GaGeSb (space group P-3m1, #164) by PET-MAD-S 1.6 (machine-learned potential) -> elastic stiffness constant C44 24.15 GPa, Poisson's ratio νH in the Hill approximation 0.279, Vickers hardness (empirical model) 4.086 GPa, polycrystalline longitudinal elastic wave velocity vl 4.051 km s⁻¹, transverse acoustic velocity vT in polycrystalline form 2.243 km s⁻¹, Debye temperature ΘD from the average sound velocity 247.4 K
LiVSe₂ (space group R3m, #160), -0.75% biaxial strain in the (0001) plane by mBJ -> CBM effective mass 1.05 m0